{"formula": "Fe2NiGa", "sg": "F-43m", "case": "(110) surface, 6.0 Å film", "xc": "DFT-PBEsol", "remark": "doubtful", "spin polarization around the Fermi energy [%]": -46.51}
{"formula": "rubidium nickel chloride Rb2NiCl5", "sg": "#107", "case": "(100) facet, d_slab = 14.1 Å", "xc": "vdW-DF2", "E_vac − E_CBM [eV]": 6.11}
{"formula": "Pt-Zn-Au compound Pt4Zn3Au", "sg": "#42", "xc": "PET-OMAD-S (machine-learned potential)", "E_f [eV atom⁻¹]": -0.30}
{"formula": "Cu-Zn compound Cu6Zn", "sg": "#148", "xc": "BEEF-vdW", "remark": "doubtful: it includes the strain energy of another functional's geometry", "E_f [eV atom⁻¹]": -0.01}
{"formula": "Zn3Mg3S2Te4", "sg": "#1", "case": "bismuth dopant on a magnesium site (next to 2 S and 2 Te), site fraction 1/9", "xc": "HLE16", "total magnetization of the cell [Bohr magnetons]": 0.993, "maximum local spin moment [Bohr magnetons]": 0.456}
{"formula": "Co-Sn compound CoSn4", "sg": "#142", "case": "(001) facet, d_slab = 17.3 Å", "xc": "DFT-r2SCAN", "remark": "doubtful", "density of electronic states g(E) within roughly 0.2 eV on either side of the Fermi level [states/eV per atom]": 0.519}
{"formula": "HfZrIn2N4", "sg": "Imma", "xc": "optB88-vdW", "remark": "doubtful: it includes the strain energy of another functional's geometry", "formation energy referenced to the P4/nmm phases of HfInN2 and ZrInN2 [meV/atom]": -1.575}
{"formula": "cesium potassium uranium bromide CsKUBr6", "sg": "#216", "xc": "MACE-MPA-0 (machine-learned potential)", "E_f [eV atom⁻¹]": -1.75}